Formula  Case  Method  Remark  Result
amorphous SiO2 bearing 1.4 free OH groups per nm²  ligand transfer O* + COF2 → O-COF* + F*, which hands F to a top Si atom (originally bonded to 4 O), cell area 1.45 nm²  r2SCAN+rVV10  not checked against measurements; one patch of a glass that a learned potential made; the site is in a strained three-membered ring; the surface is metastable, as it has a lower form  adsorption energy before reaction (negative if bound) -0.39 eV; ΔE_rxn (separated reactants → product) -2.31 eV
Si(100)-(2×1) with a monolayer of hydrogen (one H on every dimerized Si)  reaction Si-H* + Mg(EtCp)2 → Si-Mg(EtCp)* + EtCpH (ligand exchange on a hydrogen-ended surface), simulation cell of area 1.18 nm²  HSE06-D3(BJ)//r2SCAN+rVV10 with a ωB97M-V cluster correction  not checked against measurements  reactant adsorption energy (negative if bound) -0.81 eV; reaction energy from separated reactants to separated products 0.45 eV; ΔE_rxn from separated reactants to products still adsorbed on the surface -0.16 eV; energy change on desorption of the product molecule (adsorbed → gas) 0.61 eV
Cl-covered Si0.5Ge0.5(100) surface (2×1, 1 Cl on each dimer atom)  etch step H(g) → H (on the site's neighbour Si), with the surface's Si-Si parted (the first reaction of H• near the Ge-Si back bond of (*Ge)(*Si)(*SiCl)GeCl), near the site: one Si that starts bonded to Si at 2.35, Si at 2.37, Si at 2.38 and Ge at 2.41 Å, 1.22 nm² cell  HSE06-D3(BJ)//r2SCAN+rVV10 with a ωB97M-V cluster correction  not checked against measurements; one random arrangement of the alloy  reactant adsorption energy (negative if bound) -0.03 eV; ΔE (separated reactants → product) -0.98 eV
H-Ge(111) surface with each top Ge atom singly terminated  etch step (*Ge)3GeCl + HCl(g) → (*Ge)2GeCl2 + *GeH (HCl breaking the Ge-Ge back bond), in-plane cell area of 1.25 nm²  HSE06-D3(BJ)//r2SCAN+rVV10 with a ωB97M-V cluster correction  not checked against measurements  reactant adsorption energy (negative if bound) -0.22 eV; ΔE (separated reactants → product) 0.48 eV
β-phase Si3N4 (0001) surface functionalized with fluorine at 6.0 atoms/nm² and NH at 6.0 groups/nm²  etch step (*N)2(*NH)SiF + CF4(g) → (*N)2SiF2 + *NH(CF3) (CF4 breaking the Si-N back bond (to *NH)), in-plane cell area of 1.50 nm²  HSE06-D3(BJ)//r2SCAN+rVV10 with a ωB97M-V cluster correction  not checked against measurements  reactant adsorption energy (negative if bound) -0.18 eV; ΔE (separated reactants → product) 2.81 eV
pristine InP(110) surface  reaction ZnEt2 → ZnEt* + Et* (dissociative adsorption), surface supercell of 1.47 nm²  RPBE//r2SCAN+rVV10  not checked against measurements  adsorption energy before reaction (negative if bound) 0.36 eV; reaction energy ΔE, separated reactants → product -0.31 eV; E(product, best site found) − E(separated reactants) -0.36 eV
fluorinated monoclinic HfO2(-111), with 18.3 F per nm²  ligand transfer F* + SiF2Cl2 → Cl* + SiF3Cl, which hands Cl to a top Hf atom (originally bonded to 5 F and 3 O), 1.31 nm² cell  RPBE//r2SCAN+rVV10  not checked against measurements; the starting site has a lower form; the surface is metastable, as it has a lower form  adsorption energy before reaction (negative if bound) 0.49 eV; reaction energy to the adsorbed products, referenced to the separated reactants, excluding desorption 1.29 eV; ΔE_rxn (separated reactants → separated products, lowest-energy surface configuration found) 0.09 eV
(0001) surface of fluorinated α-Al2O3, 10.2 F atoms/nm²  ligand transfer F* + BCl3 → Cl* + BFCl2, which hands Cl to a top Al atom (originally bonded to 2 O and 2 F), cell area 1.37 nm²  HSE06-D3(BJ)//r2SCAN+rVV10  not checked against measurements; the starting site has a lower form  adsorption energy before reaction (negative if bound) -0.51 eV; reaction energy from the separated reactants to the separated products -0.46 eV; reaction energy to the adsorbed products, referenced to the separated reactants, excluding desorption -0.75 eV; energy of the desorbed gaseous product relative to its adsorbed state 0.29 eV
YF3(010)  ligand transfer F* + AlCl(CH3)2 → Cl* + AlF(CH3)2, which hands Cl to a top Y atom (originally bonded to 8 F), 1.66 nm² cell  RPBE//r2SCAN+rVV10  not checked against measurements  adsorption energy before reaction (negative if bound) -0.30 eV; reaction energy from the separated reactants to the separated products 0.10 eV; reaction energy to the adsorbed products, referenced to the separated reactants, excluding desorption -0.52 eV; energy of the desorbed gaseous product relative to its adsorbed state 0.61 eV
bare Ta(110) surface  reaction SiH3(NiPr2) → SiH3* + NiPr2* (dissociative adsorption), surface supercell of 1.23 nm²  r2SCAN+rVV10  not checked against measurements  adsorption energy before reaction (negative if bound) -2.97 eV; E(product, best site found) − E(separated reactants) -3.60 eV
amorphous HfF4  ligand transfer F* + SnCl4 → Cl* + SnFCl3, which hands Cl to a top Hf atom (originally bonded to 6 F), 1.39 nm² cell  rev-vdW-DF2//r2SCAN+rVV10  not checked against measurements; one site of one small amorphous model  adsorption energy before reaction (negative if bound) -0.53 eV; reaction energy from the separated reactants to the separated products 0.55 eV; reaction energy to the adsorbed products, referenced to the separated reactants, excluding desorption -0.19 eV; energy of the desorbed gaseous product relative to its adsorbed state 0.73 eV
otherwise H-covered 4H-SiC(11-20)  reaction N2(g) → N2* (addition to dangling bonds; one N atom bonds to each site) at two top atoms that face each other across a trough (bare Si and bare C), 1.07 nm² cell  HSE06-D3(BJ)//r2SCAN+rVV10  not checked against measurements; one of the step's bonds has already formed  adsorption energy before reaction (negative if bound) -0.51 eV
pristine GaP(110) surface  etch step CH2F2(g) → CH2F (on 1 P) + F (on 1 Ga) (CH2F2 breaking its C-F bond), cell area 1.25 nm²  ωB97M-V//r2SCAN+rVV10  not checked against measurements  adsorption energy before reaction (negative if bound) -0.42 eV; ΔE_rxn (separated reactants → product) -1.27 eV
adsorbate-free GaAs(110)  reaction Mg(C5H5)2(g) → MgC5H5* + C5H5* (dissociative adsorption; MgC5H5 goes to the Ga atom and C5H5 to the As atom) at two top atoms that face each other across a trough (bare Ga and bare As), surface supercell of 1.35 nm²  rev-vdW-DF2//r2SCAN+rVV10  not checked against measurements  adsorption energy before reaction (negative if bound) -0.75 eV; reaction energy ΔE, separated reactants → product 0.81 eV
(2×1)-reconstructed diamond(100) surface, each dimer carbon bonded to a single H  etch step (*C)2(*CH)CH + H2O(g) → (*C)(*CH)CH(OH) + *CH (H2O breaking the C-C back bond), in-plane cell area of 1.01 nm²  rev-vdW-DF2//r2SCAN+rVV10  not checked against measurements  reactant adsorption energy (negative if bound) -0.11 eV; ΔE (separated reactants → product) 3.50 eV
(2×1)-O/Mo(110) with 1/2 ML of O at 3-fold sites  reaction InMe3 → InMe2* + Me* (dissociative adsorption), surface supercell of 1.12 nm²  RPBE//r2SCAN+rVV10  not checked against measurements  adsorption energy before reaction (negative if bound) 0.37 eV; reaction energy ΔE, separated reactants → product -0.17 eV; E(product, best site found) − E(separated reactants) -0.34 eV
bare Al(111) surface  reaction B2H6 → H* + B2H5* (dissociative adsorption), surface supercell of 1.10 nm²  rev-vdW-DF2//r2SCAN+rVV10  not checked against measurements  adsorption energy before reaction (negative if bound) -0.22 eV; reaction energy ΔE, separated reactants → product 0.54 eV
fivefold site on the (01-12) surface of GaF3  ligand transfer F* + BCl3 → Cl* + BFCl2, which hands Cl to a top Ga atom (originally bonded to 5 F; already with 2 Cl in place of as many F), cell area 2.01 nm²  rev-vdW-DF2//r2SCAN+rVV10  not checked against measurements  adsorption energy before reaction (negative if bound) -0.95 eV
adsorbate-free InSb(110)  reaction Zn(CH3)2(g) → ZnCH3* + CH3* (dissociative adsorption; ZnCH3 goes to the Sb atom and CH3 to the In atom) at two bonded surface atoms (bare In and bare Sb), surface supercell of 1.80 nm²  ωB97M-V//r2SCAN+rVV10  not checked against measurements  adsorption energy before reaction (negative if bound) -0.79 eV; reaction energy ΔE, separated reactants → product -0.99 eV
ZnF2(110)  ligand transfer F* + GeCl4 → Cl* + GeFCl3, which hands Cl to a top Zn atom (originally bonded to 5 F), 1.65 nm² cell  r2SCAN+rVV10  not checked against measurements  adsorption energy before reaction (negative if bound) -0.88 eV; reaction energy from the separated reactants to the separated products -0.03 eV; reaction energy to the adsorbed products, referenced to the separated reactants, excluding desorption -0.63 eV; energy of the desorbed gaseous product relative to its adsorbed state 0.59 eV; ΔE_rxn (separated reactants → separated products, lowest-energy surface configuration found) -0.18 eV
otherwise clean InAs(110) surface  reaction PH3(g) + Cl* → PH2* + HCl(g) (exchange with a surface group; the molecule's H atom bonds to the surface group's Cl atom, and the rest of the molecule stays on the surface) at a surface In atom, co-adsorbed H on an adjacent As, slab supercell with 1.57 nm² surface area per side  RPBE//r2SCAN+rVV10  not checked against measurements  adsorption energy before reaction (negative if bound) -0.28 eV; reaction energy from separated reactants to separated products 0.98 eV
fluorinated w-ZnO(10-10) (11.9 F/nm²)  ligand transfer F* + SiH2Cl2 → Cl* + SiH2FCl, which hands Cl to a top Zn atom (originally bonded to 4 F and 1 O), cell area 1.34 nm²  RPBE//r2SCAN+rVV10  not checked against measurements; the surface is metastable, as it has a lower form  adsorption energy before reaction (negative if bound) 0.38 eV; reaction energy from the separated reactants to the separated products -0.79 eV; reaction energy to the adsorbed products, referenced to the separated reactants, excluding desorption -0.43 eV; energy of the desorbed gaseous product relative to its adsorbed state -0.36 eV
bare rutile SnO2(110)  ligand transfer O* + NbF5 → O-NbF4* + F*, which hands F to a top Sn atom (originally bonded to 5 O), 1.29 nm² cell  ωB97M-V//r2SCAN+rVV10  not checked against measurements; sensitive to the slab's thickness  adsorption energy before reaction (negative if bound) -2.63 eV
amorphous InGaZnO4 slab with an areal density of 6.9 OH per nm²  etch step *Zn + *OH + HF(g) → *Zn-F + H2O(g) (HF turning OH into H2O, with its F going to Zn), cell area 1.16 nm²  HSE06-D3(BJ)//r2SCAN+rVV10  not checked against measurements; one patch of a glass that a learned potential made; the surface is metastable, as it has a lower form  adsorption energy before reaction (negative if bound) -0.94 eV; reaction energy from the separated reactants to the separated products 0.25 eV; lowest reaction energy found among the sites, separated reactants to separated products -0.28 eV; reaction energy to the adsorbed products, referenced to the separated reactants, excluding desorption -1.20 eV